amorphous In-Ga-Zn oxide (In:Ga:Zn = 3:2:1), Ga atom (bonded to 5 O; 3.80 Å from the defect) at an O vacancy with one H 2.9 Å away (charge -1; as H on metal; the missing O was bonded to 1 In, 1 Ga and 2 Zn; the metals nearest to the vacant site are Ga at 1.7 Å, In at 1.9 Å, Zn at 2.2 Å, Zn at 2.3 Å and In at 3.6 Å) by HSE06 on r2SCAN geometries (remark: such values missed their lab check; a learned potential made the glass; it may ionize in a larger cell; metals trap two of the electrons, and in HSE06 such forms are almost never as stable as charge +1) → ⁷¹Ga NMR quadrupolar coupling parameter C_Q 10.9 MHz
In-Ga-O in the amorphous phase (In:Ga at. ratio 1:2), Ga atom (bonded to 4 O; 3.62 Å from the defect) at interstitial H (charge +1; as a hydroxyl; nearest metals Ga at 2.4 Å, Ga at 2.5 Å, In at 3.0 Å, Ga at 3.2 Å and Ga at 3.3 Å) by LAK on r2SCAN geometries (remark: such values missed their lab check; a learned potential made the glass; includes a lasting rearrangement of the glass) → ⁷¹Ga NMR quadrupolar coupling parameter C_Q 16.0 MHz
Ga-Zn-O in the amorphous phase (Ga:Zn at. ratio 2:1), Ga atom (bonded to 4 O at 1.82 to 1.88 Å) (the 3rd highest in coupling of 4 such), defect-free quenched configuration #3 by LAK on r2SCAN geometries (remark: such values missed their lab check; a learned potential made the glass) → ⁷¹Ga NMR quadrupolar coupling parameter C_Q -13.1 MHz
In-Ga-O in the amorphous phase (In:Ga at. ratio 1:5), Ga atom (bonded to 4 O; 1.89 Å from the defect) at an O vacancy (charge +2; the missing O was bonded to 3 Ga; nearest metals Ga at 1.8 Å, Ga at 1.9 Å, Ga at 3.3 Å, Ga at 3.5 Å and Ga at 3.6 Å) by LAK on r2SCAN geometries (remark: such values missed their lab check; a learned potential made the glass; includes a lasting rearrangement of the glass) → ⁷¹Ga NMR quadrupolar coupling parameter C_Q -17.9 MHz
non-crystalline In–Ga–Zn oxide with [In]:[Ga]:[Zn] = 2:3:1, Ga atom (bonded to 4 O at 1.80 to 1.86 Å) (the lower in coupling of 2 such), defect-free quenched configuration #7 by r2SCAN with semicore states (remark: such values missed their lab check; a learned potential made the glass) → ⁷¹Ga NMR quadrupolar coupling parameter C_Q -9.9 MHz
amorphous In-Ga-Zn oxide (In:Ga:Zn = 1:4:1), Ga atom (bonded to 5 O; 3.91 Å from the defect) at an O vacancy holding two H (charge +2; as one H on metal and a hydroxyl; the missing O was bonded to 1 In, 1 Ga and 2 Zn; nearest metals Zn at 1.9 Å, Zn at 2.0 Å, Ga at 2.2 Å, In at 2.4 Å and Ga at 3.5 Å) by LAK on r2SCAN geometries (remark: such values missed their lab check; a learned potential made the glass; the structure isn't a minimum in HSE06) → ⁷¹Ga NMR quadrupolar coupling parameter C_Q 22.4 MHz
Ga-Zn-O in the amorphous phase (Ga:Zn at. ratio 1:1), Ga atom (bonded to 4 O at 1.82 to 1.88 Å) (the highest in coupling of 3 such), defect-free quenched configuration #5 by r2SCAN with semicore states (remark: such values missed their lab check; a learned potential made the glass) → ⁷¹Ga NMR quadrupolar coupling parameter C_Q 10.4 MHz
non-crystalline In–Ga–Zn oxide with [In]:[Ga]:[Zn] = 1:3:2, Ga atom (bonded to 5 O at 1.83 to 2.18 Å), defect-free quenched configuration #6 by r2SCAN with semicore states (remark: such values missed their lab check; a learned potential made the glass) → ⁷¹Ga NMR quadrupolar coupling parameter C_Q -26.8 MHz
In-Ga-O in the amorphous phase (In:Ga at. ratio 2:1), Ga atom (bonded to 5 O; 3.47 Å from the defect) at an O vacancy (charge 0; the missing O was bonded to 2 In and 1 Ga; nearest metals Ga at 1.6 Å, In at 2.0 Å, In at 2.6 Å, In at 3.1 Å and In at 3.4 Å) by HSE06 on r2SCAN geometries (remark: such values missed their lab check; a learned potential made the glass) → ⁷¹Ga NMR quadrupolar coupling parameter C_Q -10.4 MHz
Ga2O3 (amorphous), Ga atom (bonded to 4 O; 3.24 Å from the defect) at an O vacancy holding one H (charge +1; as H on metal; the missing O was bonded to 3 Ga; nearest metals Ga at 1.9 Å, Ga at 2.2 Å, Ga at 2.2 Å, Ga at 3.2 Å and Ga at 3.4 Å) by HSE06 on r2SCAN geometries (remark: such values missed their lab check; a learned potential made the glass; the sign means little, as η is near 1) → ⁷¹Ga NMR quadrupolar coupling parameter C_Q 3.9 MHz
non-crystalline In–Ga–Zn oxide with [In]:[Ga]:[Zn] = 1:1:2, Ga atom (bonded to 4 O and 1 H; to 4 O without the defect; 1.72 Å from the defect) at an O vacancy holding one H (charge -1; as H on metal; the missing O was bonded to 1 In, 1 Ga and 2 Zn; nearest metals In at 1.6 Å, Ga at 1.6 Å, Zn at 2.5 Å, Ga at 2.9 Å and Zn at 2.9 Å) by DFT (r2SCAN) (remark: such values missed their lab check; a learned potential made the glass; metals trap two of the electrons, and in HSE06 such forms are almost never as stable as charge +1; the sign means little, as η is near 1) → ⁷¹Ga NMR quadrupolar coupling parameter C_Q 15.2 MHz, EFG asymmetry parameter η 0.90
amorphous Ga-Zn oxide (Ga:Zn = 5:1), Ga atom (bonded to 5 O; 2.90 Å from the defect) at interstitial H (charge -1; as a hydroxyl; nearest metals Ga at 2.4 Å, Ga at 2.5 Å, Ga at 2.6 Å, Ga at 2.6 Å and Ga at 2.9 Å) by DFT (r2SCAN) (remark: such values missed their lab check; a learned potential made the glass; metals trap two of the electrons; includes a lasting rearrangement of the glass) → ⁷¹Ga NMR quadrupolar coupling parameter C_Q 13.3 MHz, EFG asymmetry parameter η 0.61